Calculated properties

Task: estimate the r2SCAN+rVV10 result for C8H16 (space group P2_1/c).
Answer: conduction-band effective mass 1.40 mₑ

Task: estimate the DFT-r2SCAN result for TiFeRh6 intermetallic (space group P4/mmm).
Answer: magnetic moment 0.00 μB per atom